r²SCAN+rVV10 run on Rb3Ag2CaCl9 in P-3m1 finished: resistivity times mean free path along worst axis = 213 ×10⁻¹⁶ Ω m²
r²SCAN+U+rVV10 run on Cs2WBr2Cl4 in I4/mmm finished: nearest neighbours (W–Cl) = 2.39 Å, nearest neighbours (W–Br) = 2.59 Å, nearest neighbours (Cs–Br) = 3.66 Å
HSE06 run on ScCr2VO6 in R3 finished: calculated band gap = 3.11 eV
r²SCAN run on BaMgIn6 in P4/mmm finished: field gradient Vzz (Ba) = -2.00 ×10²¹ V/m², field gradient's asymmetry (Ba) = 0.00, quadrupole coupling size (Ba) = 11.4 MHz, highest NQR line (Ba) = 5.70 MHz